compound & system & theory & remark & transition-state destabilisation relative to the clean surface, both energies referenced to the gas (positive = less stable) [eV] \\
\hline
MoCl$_5$(a) → MoCl$_4$(a) + Cl(a) on the Mo(110) surface with a preadsorbed hydrogen density of 5.3 atoms/nm² & 1.12 nm² cell & RPBE//rev-vdW-DF2 & the clean surface's value is doubtful; further bonds break past the saddle; the top lies below the separated reactants or products & 0.02 \\
reaction MoH2Cp2* → MoH2(cyclo[CCHCHCHCH])(Cp)* + H* on Si-terminated tetragonal MoSi2(112) precovered with 15.7 Si per nm² & 1.65 nm² cell & rev-vdW-DF2 & this method missed its lab check on clean surfaces' barriers; the barrier may be far too high, as the path may not begin at the reactant's lowest pose; the surface itself rearranges; the layer rearranges into a lower form than its reference; the search may have missed a lower arrangement of the layer; the layer is metastable; the clean surface's value is doubtful; it binds differently on the clean surface & 0.40 \\
the reaction Ir(acac)(CO)2* + O* → Ir(CH3C(O)CC(CH3)O)(CO)2* + OH* on Ir(111) precovered with 7.4 O per nm² & 1.61 nm² cell, acac: acetylacetonate & rev-vdW-DF2 & this method missed its lab check on clean surfaces' barriers; the clean surface's cell may differ in width & 2.36 \\
surface reaction HCOOH_ads → CHOH_ads + O_ads on Rh(111) with 9.9 × 10¹⁴ cm⁻² of preadsorbed CO & 1.01 nm² cell & optB88-vdW//rev-vdW-DF2 & the same calculation in rev-vdW-DF2 missed its lab check on clean surfaces' barriers; the barrier may be too high, as the path starts above the reactants' lowest state; the clean surface's value is doubtful & 0.78 \\
HF* dissociation into F* and H* on O-covered Ru(0001) (9.8 O atoms nm⁻²) & 1.02 nm² cell & optB88-vdW//rev-vdW-DF2 & the same calculation in rev-vdW-DF2 missed its lab check on clean surfaces' barriers; it binds differently on the clean surface & 0.36 \\
the reaction cyclo[CCCHCHCH]* → CHCHCCCH* on Co/Si-terminated CoSi(100) precovered with 16.2 Si per nm² & 1.17 nm² cell & rev-vdW-DF2 & this method missed its lab check on clean surfaces' barriers; the barrier may be far too high, as the path may not begin at the reactant's lowest pose; the surface itself rearranges; the layer rearranges into a lower form than its reference; the layer is metastable & 0.44 \\
*Al(CH$_3$)$_3$ decomposition to *Al(CH$_3$)$_2$ + *CH$_3$ over the Al-terminated (001) facet of θ-phase CuAl$_2$ with acetylacetonate (acac) preadsorbed at 1.6 nm⁻² & 1.83 nm² cell, acac: acetylacetonate & r²SCAN+rVV10//rev-vdW-DF2 & the same calculation in rev-vdW-DF2 missed its lab check on clean surfaces' barriers; it binds differently on the clean surface; the clean surface's cell may differ in width & 0.20 \\
the reaction SiH3Br* → SiH3* + Br* on Si-terminated C54-TiSi2(111) precovered with 17.6 Si per nm² & 1.36 nm² cell & optB88-vdW//rev-vdW-DF2 & the same calculation in rev-vdW-DF2 missed its lab check on clean surfaces' barriers; the layer has a lower arrangement that the search missed; the surface itself rearranges; counts from the reactant's rearranged layer; the search may have missed a lower arrangement of the layer; the clean surface's value is doubtful; it binds differently on the clean surface & 0.09 \\